Formula & Space group & System & Method & Remark & ΔE$_{sub}$ [eV] \\
\hline
Mg1 S5 Se3 Zn7 & P3m1 & As$_{S}$ (site 5 of 5), sublattice concentration 1/15 & SevenNet-l3i5 (machine-learned potential) & - & 1.91 \\
β′-molybdenum trioxide & - & Na$_{Mo}$ (6-fold site), sublattice concentration 1/8 & PBEsol & doubtful & 11.73 \\